Calculated properties

Within r2SCAN+rVV10, a surface O atom (bonded to H and Si, and to Ti of the adsorbate; donating an H bond to O; 0.4 Å below the adsorbate-free surface's top heavy atom; one of 2 alike) beside intact adsorbed TiI4 on amorphous SiO2 with a surface OH density of 4.1 nm⁻² (areal coverage of 0.69 per square nanometer) (remark: one small patch, and a learned potential made the glass; the surface is metastable, as it has a lower form) is found to have an O-H bond distance of 0.99 Å, an O-Si bond distance of 1.62 Å, a distance from surface O to the bonded Ti atom of the adsorbate of 2.26 Å and a length of the hydrogen bond donated to oxygen, measured between H and the acceptor of 1.60 Å.

A surface O atom (bonded to H and 2 Al; donating an H bond to Cl; 2.4 Å below the adsorbate-free surface's top heavy atom) beside intact adsorbed AlMe2Cl on amorphous Al2O3 with a surface OH density of 7.2 nm⁻² (areal coverage of 0.90 per square nanometer) was studied in r2SCAN+rVV10 (remark: one small patch, and a learned potential made the glass; the surface is metastable, as it has a lower form; a bond of the surface opens), where its O-H bond distance equals 0.98 Å, its shortest O–Al bond equals 1.78 Å, its longest O–Al bond equals 1.81 Å and its length of the hydrogen bond donated to chlorine, measured between H and the acceptor equals 2.15 Å.

A surface O atom (bonded to H and Hf, and to Al of the adsorbate; donating an H bond to O; 1.1 Å below the adsorbate-free surface's top heavy atom) beside intact adsorbed AlMe2Cl on amorphous HfO2 with a surface OH density of 6.7 nm⁻² (areal coverage of 0.84 per square nanometer) was studied in r2SCAN+rVV10 (remark: one small patch, and a learned potential made the glass), where its O-H bond distance equals 1.00 Å, its O-Hf bond distance equals 2.09 Å, its distance from surface O to the bonded Al atom of the adsorbate equals 1.83 Å and its length of the hydrogen bond donated to oxygen, measured between H and the acceptor equals 1.72 Å.

A surface O atom (bonded to H and 3 La; 0.4 Å above the adsorbate-free surface's top heavy atom) beside reacted acetic acid (split into C2H3O2 (on La) and H (on O)) on bare hexagonal La2O3(0001) surface (areal coverage of 0.83 per square nanometer) was studied in r2SCAN+rVV10 (remark: other products may be lower), where its O-H bond distance equals 0.96 Å, its shortest O–La bond equals 2.52 Å and its longest O–La bond equals 2.59 Å.

Within r2SCAN+rVV10, an O atom (in H2O4Ru; bonded to H and Ru, and to Si of the surface; one of 2 alike) of reacted RuO4 (split into Ru (on Si), 2 × OH (with H from the slab, on Si) and 2 × O (on Si)) on Si(111), with one H on each top Si atom (coverage 0.87 per nm²) (remark: other products may be lower) is found to have an O-H bond distance of 0.96 Å, an O-Ru bond distance of 2.22 Å, an O(adsorbate)-Si(surface) bond distance of 1.72 Å and a height z (z = 0 at the top heavy atom of the adsorbate-free surface) of 1.8 Å.

Within r2SCAN+rVV10, an O atom (in OH; bonded to H, and to 3 Mo of the surface; one of 2 alike) of reacted H2O2 (split into 2 × OH (on Mo)) on O-covered Mo(110) (0.50 ML, threefold sites, 2×1) (areal coverage of 0.89 per square nanometer) (remark: other products may be lower) is found to have an O-H bond distance of 0.97 Å, a distance from O to the nearest surface Mo atom of 2.11 Å, an O-Mo bond length to surface (max) of 2.25 Å and a height z (z = 0 at the top heavy atom of the adsorbate-free surface) of 0.3 Å.

An O atom (bonded to H and C; donating an H bond to O) of intact adsorbed tBuCOOH on Ru(0001)-(2×2) with 0.25 ML of O in hcp sites (areal coverage of 0.99 per square nanometer) was studied in r2SCAN+rVV10, where its O-H bond distance equals 1.00 Å, its O-C bond distance equals 1.31 Å, its length of the hydrogen bond donated to oxygen, measured between H and the acceptor equals 1.62 Å and its height z (z = 0 at the top heavy atom of the adsorbate-free surface) equals 2.2 Å.

Within r2SCAN+rVV10, an O atom (bonded to H and C) of intact adsorbed acetic acid on bare MgO(100) surface (areal coverage of 0.71 per square nanometer) (remark: at best metastable, as a reacted form is lower) is found to have an O-H bond distance of 0.97 Å, an O-C bond distance of 1.34 Å and a height z (z = 0 at the top heavy atom of the adsorbate-free surface) of 4.4 Å.

An O atom (bonded to H and C) of gaseous tert-butanol (tBuOH) (free molecule) was studied in r2SCAN+rVV10, where its O-H bond distance equals 0.96 Å and its O-C bond distance equals 1.44 Å.